First-principles data

We ran rev-vdW-DF2 on ScGe₂SbS₅ (#156) (remark: doubtful) and found that its me* is 0.77 m_e. When hexagonal K₃Sb is calculated with rSCAN, the me* is 0.15 m_e.